{"formula": "AlBAs2", "sg": "#115", "xc": "PET-MAD-S 1.6 (machine-learned potential)", "isotropic average of the lattice thermal conductivity tensor at 300 K [W/(m K)]": 93.98, "phonon thermal conductivity perpendicular to the c-axis at 300 K [W/(m K)]": 95.32, "κ_ph ∥ c at 300 K [W/(m K)]": 91.29, "orientation-averaged phonon thermal conductivity at 300 K for isotopically pure material [W/(m K)]": 95.27}
{"formula": "C2MgN2S2", "sg": "P21/c", "case": "on the lattice of C2HgN2S2", "xc": "rVV10", "remark": "without LO-TO splitting", "ω_max(Γ) [cm^-1]": 2077}
{"formula": "Cu4SnBi", "sg": "F-43m", "xc": "HISS", "incompressibility [GPa]": 90}
{"formula": "Sn2S3Se", "sg": "#2", "xc": "r2SCAN+D3(BJ)", "remark": "without LO-TO splitting", "ω_max(Γ) [cm^-1]": 331}
{"formula": "FeSb2 (iron diantimonide)", "sg": "#140", "xc": "PBEsol+DMFT", "largest screened d-shell local moment in the paramagnetic phase [μB]": 1.248, "largest equal-time local magnetic moment of any d shell [μB]": 2.059, "quasiparticle mass renormalization": 2.408}
{"formula": "delafossite PdCoO2", "case": "at 10 GPa", "xc": "SevenNet-l3i5 (machine-learned potential)", "cell volume per atom [Å3/atom]": 10.9}
{"formula": "BaTiN2", "sg": "P4/nmm", "xc": "GGA-PBEsol", "remark": "without LO-TO splitting", "ω_max(Γ) [cm^-1]": 786}
{"formula": "Cu2CdPbS2Se2", "sg": "#42", "xc": "SevenNet-l3i5 (machine-learned potential)", "lowest zone-centre optic mode frequency (negative when imaginary) [cm^-1]": 42.06}
{"formula": "KLiZrF6", "sg": "#149", "xc": "r²SCAN", "formation energy from the elements [eV atom⁻¹]": -3.66}
{"formula": "LaLuCu2O2Se2", "sg": "#99", "case": "-2.4% uniaxial strain along [100]", "xc": "GGA-PBEsol", "remark": "doubtful", "static dielectric constant κ": 20.3}
{"formula": "Ta2CN", "sg": "#156", "case": "-3% biaxial strain in the (0001) plane", "xc": "HSE", "theoretical energy gap [eV]": 0.00}
{"formula": "Cu2ZnSiS2Te2", "sg": "#5", "case": "+1.5% biaxial strain in the (001) plane", "xc": "r²SCAN", "cell volume per atom [Å3/atom]": 22.2}
{"formula": "Ca2SnGeS4", "sg": "#10", "case": "on the lattice of Ca2SnGeSe4", "xc": "B3LYP", "lowest zone-centre optic mode frequency (negative when imaginary) [cm^-1]": -124.5}
{"formula": "In2Ga2AlSb5", "sg": "#119", "xc": "PET-OMat-S (machine-learned potential)", "elastic modulus C44 [GPa]": 29.97, "Hill-averaged Poisson ratio": 0.271, "empirical-model Hv [GPa]": 3.379, "longitudinal wave velocity of the polycrystalline aggregate [km/s]": 3.729, "polycrystalline transverse sound velocity [km/s]": 2.090, "Debye temperature from elastic constants [K]": 216.9}
{"formula": "ZrRuRh2B", "sg": "#123", "xc": "GGA-PBEsol", "lowest zone-centre optic mode frequency (negative when imaginary) [cm^-1]": 126.4, "phonon-limited basal-plane resistivity at 300 K [μΩ-cm]": 39.43, "phonon-limited electrical resistivity ρ_c at 300 K [μΩ-cm]": 21.84, "electron-phonon coupling strength λ": 0.453, "300 K electron mean free path [nm]": 5.591}
{"formula": "2H-WSe2", "sg": "P63/mmc", "case": "+0.5% uniaxial strain along [11-20]", "xc": "PBEsol on HSE06 bands + SOC", "remark": "doubtful", "isotropically averaged electron mobility μ_e at 300 K [cm2/V·s]": 201.7, "electron mobility along the stress direction at 300 K [cm2/V·s]": 198.4, "average electron mobility perpendicular to the stress at 300 K [cm2/V·s]": 203.4, "lab value": "unstrained WSe2 (P63/mmc): electron mobility 100 cm²/(V s)"}
{"formula": "Sn2HfSiO6", "sg": "R3", "case": "-2% biaxial strain in the (0001) plane", "xc": "r2SCAN+rVV10", "strain perpendicular to the (0001) plane [%]": 1.953}
{"formula": "HfNb2O7", "sg": "#205", "case": "on the lattice of HfV2O7", "xc": "r²SCAN", "orientationally averaged electronic relative permittivity ε_r,∞": 3.454, "n_avg (long-wavelength limit, mean over directions)": 1.859, "birefringence n_∥ − n_⊥ relative to the optic axis": 0.000}
{"formula": "Pb3SnTe4", "sg": "#123", "xc": "r2SCAN+rVV10", "theoretical min. direct gap [eV]": 0.565}
{"formula": "W2Rh", "sg": "#227", "xc": "DFT-LDA", "DOS near E_F (about ±0.2 eV) [states/eV per atom]": 0.712}
{"formula": "AgFeSe2", "sg": "#122", "case": "on the lattice of AgFeS2", "xc": "r²SCAN", "theoretical min. direct gap [eV]": 0.761}
{"formula": "Al3BP2As2", "sg": "#25", "xc": "PET-OMAD-S (machine-learned potential)", "VRH shear modulus G [GPa]": 46.50, "Young's modulus (Voigt–Reuss–Hill average) [GPa]": 118.3, "Hill-averaged Poisson ratio": 0.272, "empirical-model Hv [GPa]": 7.021, "longitudinal wave velocity of the polycrystalline aggregate [km/s]": 6.721, "polycrystalline transverse sound velocity [km/s]": 3.761}
{"formula": "CaHfV2O8", "sg": "I-4m2", "xc": "MGGAC", "electron band mass [m0]": 1.04}
{"formula": "CaLaSi2", "sg": "#63", "case": "on the lattice of BaLaSi2", "xc": "DFT-LDA", "DOS near E_F (about ±0.2 eV) [states/eV per atom]": 0.628}